{"formula": "aqueous [Ga(C4H5NO4)(H2O)3]⁺ ion", "case": "octahedral, singlet, ligand bound by 1 amine N and 2 carboxyl O; ligand, in any protonation state: L-aspartate", "xc": "B3LYP-D4/C-PCM with 12 explicit outer waters", "average bond distance between Ga and the carboxyl O of the ligand [Å]": 1.994, "avg. d(Ga–N_amine) [Å]": 2.041, "mean Ga–O(H2O) bond length [Å]": 2.012, "H-bond count with outer waters (solute as donor)": 8, "number of H-bonds accepted from outer-shell waters": 4}
{"formula": "aqueous [Ga(C2H3O2)(OH)(H2O)4]⁺", "case": "octahedral, singlet, ligand bound by 1 carboxyl O; ligand, in any protonation state: acetate", "xc": "B3LYP-D4/C-PCM with 12 explicit outer waters", "average bond distance between Ga and the carboxyl O of the ligand [Å]": 2.027, "average Ga–O(hydroxide) bond length [Å]": 1.903, "mean Ga–O(H2O) bond length [Å]": 2.031, "H-bond count with outer waters (solute as donor)": 8, "number of H-bonds accepted from outer-shell waters": 4}
{"formula": "aqueous [Ga(C4H4O5)(H2O)3]⁺ ion", "case": "octahedral, singlet, ligand bound by 1 alcohol OH and 2 carboxyl O, protonated at coordinated alcohol O; ligand, in any protonation state: L-malate", "xc": "B3LYP-D4/C-PCM with 12 explicit outer waters", "average bond distance between Ga and the carboxyl O of the ligand [Å]": 1.974, "mean bond length from Ga to the ligand's alcohol OH [Å]": 2.041, "mean Ga–O(H2O) bond length [Å]": 1.987, "H-bond count with outer waters (solute as donor)": 7, "number of H-bonds accepted from outer-shell waters": 4}